DFT results

Q: What does rev-vdW-DF2 give for the (100) surface of YPd2Sn2 (P4/nmm) (6.6 Å film)?
A: The density of states within about 0.2 eV of the Fermi energy is 0.664 states/eV per atom.

Task: estimate the r2SCAN result for the (100) surface of Ca2AlF8 (C2/m) (13.1 Å film).
Answer: density of states within about 0.2 eV of the Fermi energy 1.007 states/eV per atom

Task: estimate the r2SCAN result for IrSb (P63/mmc).
Answer: density of states within about 0.2 eV of the Fermi energy 0.440 states/eV per atom and average v_F 8.046 10⁵ m/s

Task: estimate the HISS result for the (001) surface of V10Mo (C2/m) (5.6 Å film).
Answer: density of states within about 0.2 eV of the Fermi energy 0.496 states/eV per atom

Q: What does PBEsol give for a (10-10) slab of lanthanum indium germanide La3In2Ge (P-3m1, no. 164) (slab thickness = 4.7 Å)?
A: The density of states within about 0.2 eV of the Fermi energy is 1.205 states/eV per atom.

Task: estimate the r²SCAN+SOC result for the Ca-Au-Ga compound Ca2AuGa (Amm2, no. 38).
Answer: density of states within about 0.2 eV of the Fermi energy 0.732 states/eV per atom and average v_F 4.255 10⁵ m/s

Task: estimate the r²SCAN+D3(BJ)-ATM result for a (100) slab of palladium aluminum germanide Pd7AlGe2 (I4/mmm, no. 139) (slab thickness = 6.0 Å).
Answer: density of states within about 0.2 eV of the Fermi energy 0.380 states/eV per atom

Task: estimate the WC result for a (010) slab of Ta-Ir compound TaIr5 (Cmmm, no. 65) (slab thickness = 17.4 Å).
Answer: density of states within about 0.2 eV of the Fermi energy 0.816 states/eV per atom

Q: What does HISS+SOC give for the (010) surface of W2Ga2Al7 (C2/m) (4.1 Å film)?
A: The density of states within about 0.2 eV of the Fermi energy is 0.750 states/eV per atom.

Q: What does r²SCAN+SOC give for a (110) slab of Li-Pt-Al compound Li2PtAl (F-43m, no. 216) (slab thickness = 10.6 Å)?
A: The density of states within about 0.2 eV of the Fermi energy is 0.330 states/eV per atom.

Task: estimate the WC result for the Sc-Pd-Au compound ScPd4Au5 (P-1, no. 2).
Answer: density of states within about 0.2 eV of the Fermi energy 0.314 states/eV per atom

Task: estimate the PBEsol result for the (100) surface of TiWNi2Si2 (P21/m) (12.1 Å film).
Answer: density of states within about 0.2 eV of the Fermi energy 0.699 states/eV per atom

Task: estimate the HSE06 result for a (101) slab of Ag-In compound AgIn8 (I4/mmm, no. 139) (slab thickness = 8.2 Å) (remark: doubtful).
Answer: density of states within about 0.2 eV of the Fermi energy 0.264 states/eV per atom

Q: What does r2SCAN give for a (101) slab of niobium gallium antimonide Nb4GaSb2 (I4/mcm, no. 140) (slab thickness = 4.5 Å)?
A: The density of states within about 0.2 eV of the Fermi energy is 0.490 states/eV per atom.

Task: estimate the HSE06 result for the Mg-Pd compound Mg5Pd (P4/mmm, no. 123).
Answer: density of states within about 0.2 eV of the Fermi energy 0.267 states/eV per atom

Task: estimate the HSE03 result for a (11-20) slab of chromium carbide Cr2C (R-3m, no. 166) (slab thickness = 4.1 Å).
Answer: density of states within about 0.2 eV of the Fermi energy 0.744 states/eV per atom